Calculated properties

the gas-phase dissociative ionization e⁻ + HN3 → NNN⁺ + H + 2 e⁻, parent molecule: hydrazoic acid by ωB97M-V//ωB97X-D3(BJ) → minimum energy thermochemically required for the reaction at 0 K 14.68 eV
dissociative ionization of gaseous PbI2 into PbI + I⁺ + 2 e⁻ by electron impact by ωB97M-V//ωB97X-D3(BJ) (remark: not checked against measurements) → minimum energy thermochemically required for the reaction at 0 K 12.49 eV
gas-phase ion-pair formation e⁻ + C2H3F → CHF=CH⁺ (rearranged) + H⁻ + e⁻, parent molecule: fluoroethylene by PBE0-D3(BJ)//ωB97X-D3(BJ) (remark: not checked against measurements) → minimum energy thermochemically required for the reaction at 0 K 12.86 eV
gas-phase dissociative ionization e⁻ + InMe2F → InMe2⁺ + F + 2 e⁻ by ωB97M-V//ωB97X-D3(BJ) (remark: not checked against measurements) → minimum energy thermochemically required for the reaction at 0 K 11.04 eV
the gas-phase dissociative electron attachment e⁻ + CH2FO → CH2F + O⁻, parent molecule: fluoromethoxy radical by CCSD(T)//ωB97X-D3(BJ) (remark: not checked against measurements) → minimum energy thermochemically required for the reaction at 0 K 2.88 eV
gas-phase dissociative ionization e⁻ + SbCl2(SMe) → SbCl(SMe)⁺ + Cl + 2 e⁻ by B2GP-PLYP-D3(BJ)//ωB97X-D3(BJ) (remark: not checked against measurements) → minimum energy thermochemically required for the reaction at 0 K 10.75 eV
gas-phase dissociative electron attachment e⁻ + AsH2(NEt2) → AsH(NEt2)⁻ + H by ωB97M-V//ωB97X-D3(BJ) (remark: not checked against measurements) → minimum energy thermochemically required for the reaction at 0 K 1.85 eV
the gas-phase dissociative electron attachment e⁻ + TiCl3I → TiCl3⁻ + I by B2GP-PLYP-D3(BJ)//ωB97X-D3(BJ) (remark: not checked against measurements) → minimum energy thermochemically required for the reaction at 0 K 0.72 eV
gas-phase dissociative ionization e⁻ + AlMe3(NH3) → AlMe2(NH3)⁺ + CH3 + 2 e⁻ by r2SCAN-D4//ωB97X-D3(BJ) (remark: not checked against measurements) → minimum energy thermochemically required for the reaction at 0 K 8.38 eV
gas-phase dissociative electron attachment e⁻ + InMe(OH2) → InMe⁻ + H2O by r2SCAN-D4//ωB97X-D3(BJ) (remark: not checked against measurements) → minimum energy thermochemically required for the reaction at 0 K -0.04 eV
gas-phase dissociative electron attachment e⁻ + InBr3(PMe3) → InBr2(PMe3) + Br⁻ by B2GP-PLYP-D3(BJ)//ωB97X-D3(BJ) (remark: not checked against measurements) → minimum energy thermochemically required for the reaction at 0 K 0.31 eV
EI fragmentation W(CO)2(PH3) + e⁻ → [CO]⁺ + W(CO)(PH3) + 2e⁻ (gas phase) by PBE0-D3(BJ)//ωB97X-D3(BJ) (remark: not checked against measurements) → minimum energy thermochemically required for the reaction at 0 K 16.91 eV
gas-phase dissociative ionization e⁻ + MgCpH → MgH + Cp⁺ + 2 e⁻ by r2SCAN-D4//ωB97X-D3(BJ) (remark: not checked against measurements) → minimum energy thermochemically required for the reaction at 0 K 11.70 eV
gas-phase dissociative electron attachment e⁻ + InH3(OMe2) → InH2(OMe2) + H⁻ by r2SCAN-D4//ωB97X-D3(BJ) (remark: not checked against measurements) → minimum energy thermochemically required for the reaction at 0 K 2.35 eV
gas-phase dissociative ionization e⁻ + SiMe2(SH) → SiMe(SH)⁺ + CH3 + 2 e⁻ by PBE0-D3(BJ)//ωB97X-D3(BJ) (remark: not checked against measurements) → minimum energy thermochemically required for the reaction at 0 K 10.41 eV
gas-phase dissociative ionization e⁻ + Ta(SiMe3)Cl4 → TaCl4⁺ + SiMe3 + 2 e⁻ by ωB97M-V//ωB97X-D3(BJ) (remark: not checked against measurements) → minimum energy thermochemically required for the reaction at 0 K 9.35 eV